crystal  space group  theory  remark  elastic modulus C11 [GPa]  elastic modulus C12 [GPa]  elastic modulus C13 [GPa]  elastic modulus C33 [GPa]  elastic modulus C44 [GPa]
tetragonal Ti2Fe4SnC  No. 123  DFT (LDA)  doubtful: the cell is unstable against strain in DFT  356.6  192.0  191.5  365.3  -283.2